crystal & space group & method & result \\
\hline
GdTe$_{2}$ & P4/nmm, No. 129 & r2SCAN+rVV10 & mean Bader basin volume (Gd) 18.5 Å³; mean Bader basin volume (Te) 34.7 Å³ \\
Zr2Ni3Al9 & C2/c & DFT-r2SCAN & mean Bader basin volume (Zr) 16.2 Å³; mean Bader basin volume (Ni) 24.9 Å³; mean Bader basin volume (Al) 11.2 Å³ \\
RhPbIO$_{6}$ & P312, No. 149 & DFT-r2SCAN & mean Bader basin volume (Pb) 21.9 Å³; mean Bader basin volume (Rh) 12.0 Å³; mean Bader basin volume (I) 9.2 Å³; mean Bader basin volume (O) 14.1 Å³ \\
TcGaSr$_{2}$O$_{6}$ & Fm$\bar{3}$m, No. 225 & DFT-r2SCAN & mean Bader basin volume (Sr) 15.5 Å³; mean Bader basin volume (Ga) 6.5 Å³; mean Bader basin volume (Tc) 9.3 Å³; mean Bader basin volume (O) 12.1 Å³ \\